Computed values

Calculations on iron at the magnesium position (FeMg) in periclase (MgO) (charge +2, spin 2, about D4h symmetry, nucleus: Mg with 6 O at 2.06 to 2.16 Å, 4.25 Å from the atom with the most spin, mean of 2 alike) with PBEsol on HSE06 geometries (remark: the isotropic part lacks core polarization) yield an A_iso(²⁵Mg) of -0.62 MHz and an anisotropic ²⁵Mg hyperfine coupling constant b (A∥ = a + 2b) of -0.14 MHz.